Simulation summary

At the transition-state theory on r2SCAN+rVV10 level, the reaction O-SiH(NMe2)2* + H2O → O-Si(NMe2)2(OH)* + H2 (co-reactant's ligand exchange; following O-H* + SiH(NMe2)3 → O-SiH(NMe2)2* + HNMe2; the grafted Si is bonded to one O of the surface) on α-cristobalite SiO2(101) with 4.9 single silanols per nm² (1.63 nm² cell) (remark: this method missed its lab check on barriers; a higher saddle may lie on the way) shows a lg(r/s⁻¹) per vacant site for reaction from the gas phase at 100 °C and 1 Torr of -10.0, a lg(r/s⁻¹) per vacant site for reaction from the gas phase at 200 °C and 1 Torr of -7.6, a lg(r/s⁻¹) per vacant site for reaction from the gas phase at 300 °C and 1 Torr of -6.1, a lg(r/s⁻¹) per vacant site for reaction from the gas phase at 400 °C and 1 Torr of -5.0, a log10 of the rate constant (s⁻¹) for reaction from the adsorbed state at 100 °C of -7.8 and a log10 of the rate constant (s⁻¹) for reaction from the adsorbed state at 200 °C of -3.6.